DFT results

Task: estimate the HSE06 result for oxygen vacancy (V_O) close to the interface between amorphous Al$_2$O$_3$ and amorphous SiO$_2$ (3.7 Å into the amorphous Al2O3 from interface 1, at a site bonded to 3 Al) (remark: one site in one model; shallow levels aren't counted; includes a wider rearrangement of the stack; a lower structure may be missing).
Answer: stable charge state at the a-Al$_2$O$_3$ VBM 2 e and charge state of lowest formation energy at the conduction band minimum of amorphous Al$_2$O$_3$ 0.00 e